{"formula": "CoPSe", "sg": "No. 198", "xc": "HSE06 hybrid DFT", "theoretical band gap [eV]": 1.69}
{"formula": "Sb₂O₂S", "sg": "No. 15", "xc": "HSE06 hybrid DFT", "theoretical band gap [eV]": 1.58}
{"formula": "ZnPbP2", "sg": "I-42d", "case": "+2% biaxial strain in the (001) plane", "xc": "GGA-PBEsol", "remark": "without LO-TO splitting", "top optical phonon [cm⁻¹]": 324}
{"formula": "Ga₅P₃Sb₂", "sg": "No. 160", "xc": "PET-OMAD-S (machine-learned potential)", "volume [Å³ per atom]": 23.2}
{"formula": "AgScSO5", "sg": "C2/c", "xc": "r2SCAN-L", "volume [Å³ per atom]": 13.1}
{"formula": "WMoRhPt", "sg": "No. 47", "xc": "GAM", "energy of formation [eV per atom]": -0.11}
{"formula": "Pd₅SnSe₂", "sg": "No. 139", "case": "+3% biaxial strain in the (001) plane, other dimensions held", "xc": "GAM", "density of states within about 0.2 eV of the Fermi level [states/eV per atom]": 0.529}
{"formula": "CaAgCu", "sg": "No. 129", "case": "on the lattice of CaMgCu", "xc": "r2SCAN meta-GGA", "density of states within about 0.2 eV of the Fermi level [states/eV per atom]": 0.421, "Drude plasma energy (mean over directions) [eV]": 4.330, "Drude plasma energy (in the basal plane) [eV]": 4.946, "Drude plasma energy (along c) [eV]": 2.707, "resistivity times mean free path, ρλ (mean over directions) [10⁻¹⁶ Ω m²]": 19.50, "resistivity times mean free path, ρλ (in the basal plane) [10⁻¹⁶ Ω m²]": 15.35}
{"formula": "SbAsO₄", "sg": "No. 109", "case": "on the lattice of RuAsO4", "xc": "GGA-PBEsol", "remark": "doubtful", "theoretical band gap [eV]": 0.41}
{"formula": "O1-NiO2", "sg": "P-3m1", "case": "+1.5% uniaxial strain along [1-100]", "xc": "optPBE-vdW", "energy relative to the unstrained cell [meV/atom]": 1.987, "uniaxial stress, positive in tension [GPa]": 4.352}
{"formula": "Au₂HPS₄", "sg": "No. 1", "case": "+2% biaxial strain in the (001) plane", "xc": "r2SCAN meta-GGA", "lowest optical phonon at the zone centre (negative if imaginary) [cm⁻¹]": 44.30, "mean electronic relative permittivity": 4.644, "long-wavelength refractive index (mean over directions)": 2.155}
{"formula": "Ba₂N₂Cl", "sg": "No. 15", "xc": "r2SCAN meta-GGA", "volume [Å³ per atom]": 23.7}
{"formula": "Y2AgF8", "sg": "C2/m", "xc": "HSE12", "theoretical band gap [eV]": 0.00}
{"formula": "cubic TiS₂", "case": "-0.75% biaxial strain in the (110) plane", "xc": "GGA-PBEsol", "remark": "without LO-TO splitting", "top optical phonon [cm⁻¹]": 383}
{"formula": "In₂SbBi", "sg": "No. 122", "xc": "GGA-PBEsol", "volume [Å³ per atom]": 36.2}
{"formula": "MgLuZn", "sg": "P-62m", "xc": "PBEsol+SOC", "theoretical band gap [eV]": 0.00}